DFT results

## Sr₂TmTaO₆ [No. 14], (101̄) facet
the study of adsorption in HSE06+D4 (starting from r2SCAN's structures) results
adsorption energy E$_{ads}$ of OH calculated using HSE06 with the D4 dispersion correction: 0.69 eV